1. adsorbed HfBr4 on bare Cu(111), non-dissociative adsorption, θ = 1.14 nm⁻²: rev-vdW-DF2 shortest Hf-Cu bond length between adsorbate and surface 2.45 angstrom